DFT results

We ran PBE0-D3(BJ) on gaseous [In(nPr)3]2 and found that its molecular dipole moment is 0.01 D, its E_HOMO is -6.41 eV, its theoretical H-L gap is 5.71 eV, its vibrational zero-point energy is 1468.0 kJ/mol, its standard entropy S° at 298 K is 853 J/(mol K) and its harmonic vibrational frequency of the most intense IR band is 3116 cm⁻¹.